Computed values

AlGa3Sb2As2 (R3m) was studied in MACE-MPA-0 (machine-learned potential), where its lowest optical phonon at the zone centre (negative if imaginary) equals 36.59 cm⁻¹.